crystal, case, functional, remark, quadrupole coupling C_Q of ⁶⁷Zn [MHz]
low-density non-crystalline InGaZnO4 (mass density 5.24 g/cm³), "Zn atom (bonded to 5 O at 2.00 to 2.27 Å) (the higher in coupling of 2 such), defect-free, melt-quenched sample 6", HSE06 on r²SCAN geometries, such values missed their lab check; a learned potential made the glass, 28.3